DFT results

HSE06 run on cubic Na3AsS3 [#198], As_S center finished: acceptor ionization energy (0/−1) = 1.61 eV, acceptor level (0/−1) below Ec = 1.82 eV